rev-vdW-DF2 run on reaction Ru(tmm)(CO)3* → Ru(CH2C(CH)CH2)(CO)3* + H* on Ru(10-15) precovered with 8.9 CO per nm², 1.69 nm² cell, tmm: trimethylenemethane (remark: this method missed its lab check on clean surfaces' barriers; an adsorbed state may be short-lived) finished: E_TS − E_IS, with the adsorbed reactant as initial state = 1.04 eV